First-principles data

crystal; symmetry; system; functional; remark; surface energy [J/m²]
intermetallic Y₃Fe₄Ga₄; I4̄3m, no. 217; (001)-oriented surface, d_slab = 3.6 Å; r2SCAN; doubtful: it includes the strain energy of another functional's geometry; 1.38
La2NiAl4Ge2; I4/mmm; (101) surface, 16.6 Å film; LDA; doubtful: it includes the strain energy of another functional's geometry; 1.30
InAl3Sb4; R3m; (11-20) surface, 4.4 Å film; PBEsol; -; 0.48
Ca2SnTe3; P-3m1; (11-20) surface, 13.4 Å film; PET-OMat-S (machine-learned potential); -; 0.43
intermetallic VRu₃; Pm3̄m, no. 221; (111)-oriented surface, d_slab = 10.8 Å; HSE06; doubtful: it includes the strain energy of another functional's geometry; 2.41
titanium indium nitride (Ti₃InN); C2/m, no. 12; (010)-oriented surface, d_slab = 6.2 Å; MACE-MPA-0 (machine-learned potential); -; 1.53
gallium oxide (Ga₂O₃); Pbcn, no. 60; (010)-oriented surface, d_slab = 5.0 Å; SevenNet-l3i5 (machine-learned potential); -; 1.25
Al₂InP₂As; Cm, no. 8; (010)-oriented surface, d_slab = 4.0 Å; r2SCAN; -; 0.69